Simulation summary

Q: What does HSE06 hybrid DFT give for an O vacancy near the interface of amorphous SiO2 on amorphous InGaZnO4 (0.8 Å into the amorphous InGaZnO4 from interface 1, at a site bonded to 1 Ga + 1 In + 1 Si) (remark: one site in one model; shallow levels aren't counted; a lower structure may be missing)?
A: The Fermi-level-independent charge state in the band gap of amorphous InGaZnO$_4$ is 2 e.

Task: estimate the r2SCAN meta-GGA result for W replacing Ga, plus added F, near the interface of an amorphous Al$_2$O$_3$ layer on amorphous InGaZnO$_4$ (within non-crystalline InGaZnO$_4$, 0.5 Å from interface no. 1) (remark: one site in one model; shallow levels aren't counted; includes a wider rearrangement of the stack).
Answer: Fermi-level-independent charge state in the band gap of amorphous InGaZnO$_4$ 2 e

Q: What does r2SCAN meta-GGA give for V_O defect in the interface region of a-HfO$_2$ on a-InGaZnO$_4$ (a-HfO$_2$ side, 5.6 Å from interface 2, site with 3 Hf nearest neighbors) (remark: one site in one model; shallow levels aren't counted; the defect moves or rebonds away from this site; a lower structure may be missing)?
A: The Fermi-level-independent charge state in the band gap of amorphous InGaZnO$_4$ is 2 e.